We ran r²SCAN + SOC on n-type carriers in HgTe2Zn in Pmn2_1 (remark: The undoped crystal's own electrons and holes change the coefficient by 10 μV/K or more up to 10¹⁸ per cm³ at 900 K, and the second set's often at heavier doping and lower temperature too. Those values hang on the gap, and on giving electrons and holes the same relaxation time. r2SCAN usually makes a gap too narrow. HSE06 gives these bands a gap of 0.69 eV) and found that its peak τ-scaled power factor σS²/τ at 900 K under the constraint abs(S) ≥ 100 μV K⁻¹ is 4.1 ×10¹⁰ W/(m K² s). We ran HSE06 + SOC on n-type carriers in AgCuIn2Te4 in I-4 and found that its peak τ-scaled power factor σS²/τ at 300 K under the constraint abs(S) ≥ 100 μV K⁻¹ is 1.0 ×10¹⁰ W/(m K² s) and its peak τ-scaled power factor σS²/τ at 600 K under the constraint abs(S) ≥ 100 μV K⁻¹ is 2.9 ×10¹⁰ W/(m K² s).